Calculated properties

Ca2SnAsS6O24 (space group R3) | r2SCANh | magnetic moment per atom 0.00 μ_B/atom
SrSc3Mg2 (space group P-6m2) | r2SCAN+rVV10 | mass density 2.73 g/cm3 | E_coh per atom 2.88 eV/atom | N(E_F) 0.932 per eV per atom
Ta2V2C3 (space group C2/m) | r²SCAN | rigidity modulus 144 GPa | tensile modulus 361 GPa
NaMg2GaTe4 (space group C2/m), (001)-oriented surface | r2SCAN+rVV10 (remark: may be polar) | γ_surf 0.44 J/m2
KNOF2 (space group Pnma) | r2SCANh | computed bandgap energy 4.78 eV
ThAl2 (space group I41/amd) | r2SCAN, from the Fermi surface | average plasma frequency ω_p 1.59 eV
aluminum oxide iodide (AlOI) (space group Pca21), (010)-oriented surface | r2SCAN+rVV10 | ionization potential 5.64 eV
LiBaP (space group P4/nmm) | HSE06 | computed bandgap energy 0.84 eV
AcSi3 (space group R-3m) | r²SCAN | magnetic moment per atom 0.00 μ_B/atom
CoAuO2 (space group P63/mmc), (20-21)-oriented surface, NSP calculation | r2SCAN+U (remark: may be polar) | γ_surf 1.51 J/m2
In4GeS4 (space group Pa-3) | r²SCAN | hole polaron level depth (ε_pol − E_VBM) 0.42 eV | self-trapping energy for holes 0.01 eV
Ca2Sc5O9 (space group C2/m) | r²SCAN | magnetic moment per atom 0.00 μ_B/atom
Hg3TeSe2 (space group C2) | r2SCAN+D4 | computed smallest direct gap 0.92 eV
melilite-type Y2Be2SiO7, (100)-oriented surface | r²SCAN | ionization potential 5.99 eV
TiNb3In10 (space group Amm2) | r²SCAN | largest atom-resolved magnetic moment 0.66 μ_B | magnetization 0.00 T | spin polarization ratio at the Fermi energy (absolute value) 0.00 % | energy advantage of parallel spin alignment over the best alternative arrangement -14 meV per magnetic atom
Rb2Si4O9 (space group P63/m), gap: G0W0, wavelength: 193, thickness: 500 | G0W0@r2SCAN | computed target G0W0 bandgap for the scissors-shifted spectrum 8.27 eV
weberite-type La3TaO7 (space group Cmcm) | r2SCANh | computed bandgap energy 4.86 eV; vs experimental value: band gap 4.6 eV (orthorhombic weberite)
Cu2CdGeTe2S2 (space group C2) | r²SCAN | average volume per atom 23.9 Å³ per atom
ZnBe2O3 (space group Imm2) | r2SCAN+rVV10 | average volume per atom 8.2 Å³ per atom
Zr4Ta4N11 (space group C2/m) | r²SCAN | mass density 7.83 g/cm3 | energy above the convex hull of competing phases 26 meV atom⁻¹ | E_coh per atom 7.15 eV/atom | N(E_F) 0.05 per eV per atom
FeRu3Al4 (space group Im-3m) | r²SCAN | mass density 7.39 g/cm3 | energy above the convex hull of competing phases 48 meV atom⁻¹ | E_coh per atom 5.36 eV/atom | N(E_F) 0.44 per eV per atom
La2NiCu2 (space group C2/m) | r²SCAN | incompressibility 63 GPa
Nb3O4N2 (space group I4/mcm), (102) surface | r²SCAN (remark: perhaps lowered by a distortion) | γ_surf 0.40 J/m2
Cr2MoO6 (space group P321) | r2SCAN+U | mass density 5.34 g/cm3 | energy above the convex hull of competing phases 48 meV atom⁻¹
Co3IrSi2P2 (space group P21), (10-1)-oriented surface, NSP calculation | r²SCAN | work function 5.10 eV
Na2NbI6 (space group R-3) | r2SCAN+rVV10 (remark: the magnetic order is undecided) | largest atom-resolved magnetic moment 0.80 μ_B | magnetization 0.04 T | energy advantage of parallel spin alignment over the best alternative arrangement 0.0 meV per magnetic atom
Mg3Cu2Al (space group Fd-3m) | r²SCAN | ΔH_f -0.20 eV/atom
trizinc diborate (Zn3(BO3)2) (space group P-1) | r2SCAN+rVV10, without spin-orbit coupling, over all directions | CBM effective mass 0.45 m0
Ti2VW (space group Fm-3m), (111)-oriented surface | r2SCAN+rVV10 | work function 3.93 eV
Ca2OSe (space group Pmmm) | r²SCAN | magnetic moment per atom 0.00 μ_B/atom
GaCr2VO6 (space group C2/c) | HSE06 | computed smallest direct gap 2.84 eV | mass density 5.46 g/cm3 | energy above the convex hull of competing phases 28 meV atom⁻¹
Ti4MoN5 (space group I4/m), pair: Mo Ti | a learned potential | lowest two-atom swap energy from a machine-learned potential (MLIP-relaxed cells, no DFT relaxation) -0.29 eV | lowest alternative site-ordering energy with the crystal as zero, by MLIP on cells optimised with the MLIP and not DFT (smallest cells, or any cell when clearly below zero) -11 meV atom⁻¹